Computed values

BiZnF7 (space group Pmma) was studied in r²SCAN+rVV10, where its formation energy per atom equals -2.19 eV per atom.
Within r²SCAN, MnNi12Si12 (space group Pmmm) is found to have a formation energy per atom of -0.42 eV per atom.
GdLiSiO4 (space group Pnma) was studied in r²SCAN, where its formation energy per atom equals -3.10 eV per atom.
Within r²SCAN, CsNi12N4 (space group P4/mmm) is found to have a formation energy per atom of 0.06 eV per atom.
Within r²SCAN, Fe3TiSi2 (space group P-3m1) is found to have a formation energy per atom of -0.45 eV per atom.
Hf2CsGe2As2 (space group I4/mmm) was studied in r²SCAN+rVV10, where its formation energy per atom equals -0.75 eV per atom.
Within PBEsol, OsCaBa2O6 (space group Fm-3m) is found to have a formation energy per atom of -2.38 eV per atom.
Within HSEsol, URb2Br6 (space group P2_1/c) is found to have a formation energy per atom of -1.86 eV per atom.
Within r²SCAN, W6BaO12 (space group R-3) is found to have a formation energy per atom of -2.24 eV per atom.
CdI2-type germanium(II) iodide was studied in r²SCAN+rVV10, where its formation energy per atom equals -0.31 eV per atom. As measured, it has a formation enthalpy of -92 kJ/mol (298 K).
Ga2Rh3Sc (space group P-3m1) was studied in r²SCAN, where its formation energy per atom equals -0.94 eV per atom.
SnHfN2 (space group P-3m1) (treated as non-magnetic) was studied in HSE06, where its formation energy per atom equals -0.74 eV per atom.
W4Hf7ScC12 (space group Pm) was studied in r²SCAN, where its formation energy per atom equals -0.74 eV per atom.
Within r²SCAN, Tc2Mo2NbTaTi (space group R3m) is found to have a formation energy per atom of -0.37 eV per atom.
Nb28Ba7O43 (space group P2/m) was studied in r²SCAN, where its formation energy per atom equals -2.66 eV per atom.
Within r²SCAN, Zn7GeS12H12Cl4 (space group C2) is found to have a formation energy per atom of -0.58 eV per atom.